Compound	Space group	Case	Method	DOS within ~0.2 eV of E$_F$ [states/eV per atom]
Nb$_2$SnPtS$_8$	No. 6	2D slab, 1L	rVV10	0.360
Mg2Rh6C	Fm-3m	(111) surface, 13.6 Å film	HSE06	0.577